First-principles data

Calculations on trigonal Cd2YNaTe4 (P-3m1, no. 164) with r2SCAN+rVV10 yield a mass density of 5.31 g/cm^3, a decomposition energy ΔE_d (compound minus competing phases) of 42 meV atom⁻¹ and a cohesive energy (E_coh) of 3.27 eV atom⁻¹.

With a learned potential, harmonic, on a structure that the potential relaxed and DFT didn't, we obtain for monoclinic WVCsO6 (Cc, no. 9) a wavenumber of the lowest-lying q = 0 optical phonon computed with an ML potential (negative for an unstable mode) of 45 cm⁻¹, a MLIP highest zone-center phonon frequency without the non-analytical correction of 973 cm⁻¹, a lowest phonon frequency at cell-doubling wavevectors from a machine-learning potential (negative if imaginary) of 37 cm⁻¹, a frequency of the most unstable phonon mode with a machine-learned interatomic potential (negative, or 0 if all modes are stable) of 0 cm⁻¹, a MLIP maximum phonon frequency of 980 cm⁻¹ and an average phonon frequency from a machine-learning interatomic potential of 375 cm⁻¹.

Calculations on a monoclinic Sc4SrSi5O17(100) slab (P2_1/m, no. 11) with r2SCAN yield a VBM depth below vacuum of 6.81 eV.

With HSE06, we obtain for tetragonal SnZnN2 (P-4m2, no. 115) a theoretical smallest direct band-gap energy E_g,dir of 1.17 eV, a theoretical electronic band gap E_g with SOC included of 1.17 eV, a mass density of 6.56 g/cm^3 and a decomposition energy ΔE_d (compound minus competing phases) of 40 meV atom⁻¹.

With r2SCAN, we obtain for monoclinic MoTiC2 (P2_1/c, no. 14) a mass density of 6.86 g/cm^3, a decomposition energy ΔE_d (compound minus competing phases) of 125 meV atom⁻¹, a cohesive energy (E_coh) of 6.89 eV atom⁻¹ and a DOS at E_F of 0.42 per eV per atom.

Calculations on orthorhombic ordered KAs0.5P0.5 (P2_12_12_1, no. 19) with r2SCAN+rVV10 yield a K_0 of 22 GPa.

With DD-r2SCANH with spin-orbit coupling, we obtain for orthorhombic GaKO2 (Pna2_1, no. 33) a DD-r2SCANH minimum direct gap minus fundamental gap of 0.00 eV.

With r2SCAN, we obtain for Sc2WC3 (P3112) a mass density of 7.50 g/cm^3, a decomposition energy ΔE_d (compound minus competing phases) of 12 meV atom⁻¹, a cohesive energy (E_coh) of 7.02 eV atom⁻¹ and a DOS at E_F of 0.14 per eV per atom.